Formula	Functional	Remark	Result
cyclo[CH(SiCl)CHCHCHCH] adsorbed on Ni/Si-terminated NiSi(010) (axes b < a < c)	rev-vdW-DF2	-	minimum adsorbate–surface Si–Ni distance 2.33 angstrom; shortest adsorbate-surface Si-Si bond length 2.33 angstrom; minimum adsorbate–surface C–Si distance 1.93 angstrom; minimum adsorbate–surface C–Ni distance 2.15 angstrom; chlorine–silicon bond length in the adsorbate 2.11 angstrom; silicon–carbon bond length in the adsorbate 1.96 angstrom
SiFI₂ adsorbate on Ni-terminated δ-Ni₂Si(100) (lattice axes b < a < c)	rev-vdW-DF2	some starts fell apart, so it may be short-lived	minimum adsorbate–surface Si–Ni distance 2.20 angstrom; minimum adsorbate–surface I–Ni distance 2.55 angstrom; fluorine–silicon bond length in the adsorbate 1.61 angstrom; longest Si-I bond length in the adsorbate 2.79 angstrom
SiH(CH₃)₂ on the (111) surface of nickel	rev-vdW-DF2	-	minimum adsorbate–surface Si–Ni distance 2.25 angstrom; minimum adsorbate–surface H–Ni distance 1.55 angstrom; carbon–silicon bond length in the adsorbate 1.89 angstrom; silicon–hydrogen bond length in the adsorbate 1.78 angstrom
cyclo[C(CH₂CH₃)(SiH)CHCHCHCH]* on Si-terminated NiSi₂(111)	rev-vdW-DF2	-	minimum adsorbate–surface Si–Ni distance 2.35 angstrom; shortest adsorbate-surface Si-Si bond length 2.39 angstrom; minimum adsorbate–surface C–Si distance 1.97 angstrom; maximum C-C bond length within the adsorbate 1.59 angstrom; carbon–silicon bond length in the adsorbate 1.94 angstrom; silicon–hydrogen bond length in the adsorbate 1.50 angstrom